Within HSE06 on r2SCAN geometries, an In atom (bonded to 6 O; 3.86 Å from the defect) at an O vacancy holding two H (charge 0; as two H on metals; the missing O was bonded to 2 Ga and 1 Zn; nearest metals Ga at 1.7 Å, Ga at 1.9 Å, Zn at 2.0 Å, Zn at 3.8 Å and In at 3.9 Å) in amorphous InGaZnO4 (remark: such values missed their lab check, which had only other elements; a learned potential made the glass; the sign means little, as η is near 1) is found to have a ¹¹⁵In quadrupole coupling C_Q (eQV_zz/h) of -228 MHz.